α-Al2O3, Si-vacancy pair (Si_Al–V_Al), charge 0, spin 1, about C1 symmetry, nucleus: O with 3 Al at 1.77 to 1.85 Å, 3.11 Å from the atom with the most spin; HSE06 (remark: the sign means little, as η is near 1); ¹⁷O quadrupole coupling constant: -1.78 MHz; EFG asymmetry (V_xx − V_yy)/V_zz: 0.92
alpha-quartz SiO2, Hf-H pair (Hf_Si–H_i), charge 0, spin 1/2, about C1 symmetry, nucleus: O with 1 Si at 1.60 Å and 1 Hf at 1.93 Å, 2.43 Å from the atom with the most spin; r²SCAN on HSE06 geometries (remark: this charge is never the stable one); ¹⁷O quadrupole coupling constant: -2.60 MHz; Voronoi spin population of the atom: 0.039 electrons
m-HfO2, Cu on the Hf site (Cu_Hf), charge -1, spin 1, about C1 symmetry, nucleus: O with 3 Hf at 2.13 to 2.22 Å and 1 Cu at 2.15 Å, 2.15 Å from the atom with the most spin; r²SCAN on HSE06 geometries (remark: the ground state is unsure); ¹⁷O quadrupole coupling constant: -2.13 MHz; Voronoi spin population of the atom: 0.112 electrons
InGaZnO4 in P2/m, Zn on Ga's site, Ga and Zn ordered in rows, charge +1, spin 1, about Cs symmetry, nucleus: O with 2 Ga at 1.91 to 2.15 Å and 2 Zn at 1.97 to 2.01 Å, 2.61 Å from the atom with the most spin, mean of 2 alike; DD-PBE0 on HSE06 geometries (remark: the sign means little, as η is near 1); ¹⁷O quadrupole coupling constant: -2.67 MHz